| compound | symmetry | system | method | remark | result | measured |
|---|---|---|---|---|---|---|
| rutile-type silica (001) surface | - | 4.0 Å thick film | PBE | - | ionization energy 6.89 eV | SiO2 (amorphous): ionisation energy 9.4 eV |
| Si4Ge2CSn | P3m1 | - | r2SCAN | - | density of states within about 0.4 eV of the Fermi energy 0.134 states/eV per atom | - |
| Sn2PbGeSe4 | - | sheet | PET-MAD-S 1.6 (machine-learned potential) | - | ΔE_mix vs. isostructural 2D SnGeSe2 and 2D SnPbSe2 0.246 meV/atom | - |
| ordered InSe0.75S0.25 | R3m | - | PBE+D3(BJ) | doubtful: the cell and its end members may not have kept one structure | enthalpy of mixing ΔH_mix from the R3m end members InSe and InS 4.374 meV/atom | - |
| half-Heusler TiPtGe | - | neutral Ge_Pt center, supercell of 24 atoms | WC | doubtful: the moment doesn't fit the electron count, so bands are partly filled on this k-mesh | net spin magnetic moment per cell 3.761 μB; largest on-site spin moment 0.566 μB | - |
| ordered Cd0.4Hg0.6Se0.4Te0.6 (010) surface | Cm | 6.9 Å thick film | r2SCAN | - | average nearest-neighbor distance 2.682 Å; film thickness t from the outermost nuclear positions 5.080 Å; min. internuclear distance 2.593 Å | - |
| ordered Cd0.6Hg0.4S | R3m | neutral S_Hg center (site 2 of 2), supercell of 30 atoms | HSE06 | - | computed largest spacing between adjacent energy levels near the Fermi level 1.351 eV; computed ε(lowest unoccupied) − ε(highest occupied) 1.351 eV | - |
| ordered ZnSe0.5Te0.5 (11-20) surface | R3m | 4.2 Å thick film | HSE06@PBE | - | E_vac − E_CBM 3.02 eV | - |
| Bi2SbTe3 | P3m1 | - | PBE+D3(BJ) | - | unit-cell parameter a 4.383 Å; length of lattice vector c 23.67 Å | - |
| Si (silicon) | Ia-3 | (110) surface, H-terminated 9.3 Å slab | PET-OMat-S (machine-learned potential) | - | excess energy per unit surface area vs. the bulk and free H2 molecules 0.040 J m-2 | - |
| t-zirconia | - | - | HSE06@PBE | - | computed largest spacing between adjacent energy levels near the Fermi level 6.114 eV; computed ε(lowest unoccupied) − ε(highest occupied) 6.114 eV | band gap 5.8 eV (tetragonal) |
| MoFePt2 (110) surface | P4/mmm | 5.7 Å thick film | EAM (force field) | - | γ_surf 2.39 J m-2 | - |
| Pb3Se2Te (100) surface | Immm | 4.5 Å thick film | PBE | - | E_vac − E_CBM 3.46 eV | - |
| WTe2 (tungsten ditelluride) | - | ultrathin sheet | PBE | - | ionization energy 4.70 eV | - |
| PtGe4 | P4/nbm | (101) surface, 7.6 Å film | AM05 | - | E_vac − EF 4.30 eV | - |
| HfZr2CN2 (010) surface | Imm2 | 4.6 Å thick film | PBE | - | density of states within about 0.2 eV of the Fermi energy 0.468 states/eV per atom | - |
| Zr4Nb2C3N3 | Pm | - | PBEsol | - | formation energy -1.36 eV atom⁻¹ | - |
| W2MoSi6 (001) surface | C2/m | 4.5 Å thick film | r2SCAN | - | E_vac − EF 4.73 eV | - |
| C40 tantalum digermanide | - | - | r2SCAN | doubtful: it includes the strain energy of another functional's geometry | formation energy -0.19 eV atom⁻¹ | - |
| SnGe2SiO8 | C2 | - | PBE | - | electron effective mass m* 0.55 mₑ | - |
| Sc2PdPtSb2 | P-4m2 | - | r2SCAN | - | electron effective mass m* 0.83 mₑ | - |
| ordered Cd0.5Zn0.5 (11-20) surface | P-6m2 | 8.7 Å thick film | PBE | - | density of states within about 0.2 eV of the Fermi energy 0.409 states/eV per atom | - |
| NbVO5 (010) surface | Cm | 9.3 Å thick film | LDA | - | ionization energy 6.89 eV | - |
| Mg2In | P-62m | Au_Mg center (12-fold site), 5.56% Au-doped | PBEsol | - | density of states within about 0.4 eV of the Fermi energy 0.376 states/eV per atom | - |